Simulation summary

bare Ru(0001) versus amorphous SiO2 with 4.1 OH per nm², initial uptake of tricarbonyl(trimethylenemethane)ruthenium after the inhibitor 1,2,4-triazole (100 Pa; a full layer wherever it stays), precursor at 10 Pa by transition-state theory on optB88-vdW//r2SCAN+rVV10 (no better than guessing on published processes) (remark: r2SCAN+rVV10 missed its lab check on sticking probabilities; first steps on ideal surfaces, not a film's selectivity; one patch of a glass that a learned potential made; the limits are for a further step that takes 1 s or no time; the reference surface relaxed to a lower form; the slab has a lower form; this approach missed its lab check on selectivity; uptake on Ru(0001) may be too high) => minimum log10 ratio of the uptake rate on Ru(0001) to that on SiO2 at 250 °C -3.4, upper bound on log10 of the uptake-rate ratio, Ru(0001) to SiO2, at 250 °C -1.1